Si vacancy near the interface of nitrided SiO<sub>2</sub> on the polar faces of 4H-SiC, 0.6 Å into the 4H-SiC from interface 1, the Si face, (0001), of 4H-SiC against nitrided SiO2, at a site bonded to 3 C + 1 N; TASK (remark: one site in one model; a metastable level in HSE06; a broken-symmetry spin state; the same calculation in HSE06 missed its lab check); transition level above valence band of 4H-SiC (-1/-2): 1.60 eV